optB88-vdW predicts that antimony on the selenium site (SbSe) (site 7 of 8) in ordered TaW$_{0.5}$Mo$_{0.5}$Se$_4$ (P1, #1) (1 in 16) (remark: doubtful: the cells may differ in a second way, such as a distortion that only some of them made, so their differences needn't come from the stated change) has an electronic density of states near the Fermi level (within about 0.4 eV) of 0.504 states/eV per atom.